{"formula": "NbGe₂ on GaAs(100)", "xc": "r²SCAN", "interface energy [J/m²]": 1.14}
{"formula": "X₁-La₂SiO₅(100)/bcc Ta(100)", "xc": "r²SCAN+rVV10", "remark": "carriers leaked into the film; this method missed its lab check", "static permittivity of the film along the normal": 13.6}
{"formula": "N-terminated Ta₂N(1̄21̄1) with a Sn(100) overlayer", "xc": "r²SCAN+rVV10", "work of separation [J/m²]": 1.83, "contact angle [degrees]": 0, "spacing [Å]": 1.80}
{"formula": "Fd-3m LuRh2(100) on Pbcm TlF(100)", "xc": "r²SCAN+rVV10 with HSE06 band edges", "remark": "this method failed a lab check: a barrier's change between two metals on one substrate", "electron barrier [eV]": 0.81, "hole barrier [eV]": 2.68}
{"formula": "WO₃(010) with an Ag(001) overlayer", "xc": "r²SCAN+rVV10", "spacing [Å]": 1.73}
{"formula": "tetragonal TaP(101)/cubic MnO(100)", "xc": "r²SCAN+rVV10", "remark": "this method failed a lab check: work of separation", "work of separation [J/m²]": 1.72}
{"formula": "orthorhombic NiSi(001)/cubic YN(100)", "xc": "r²SCAN+rVV10", "remark": "this method failed a lab check: work of separation", "work of separation [J/m²]": 2.09}
{"formula": "cubic CdSe(110)/tetragonal CuGaTe₂(110) heterojunction", "xc": "r²SCAN+rVV10 with dielectric-dependent hybrid r²SCAN band edges", "valence offset (film less substrate) [eV]": -1.37}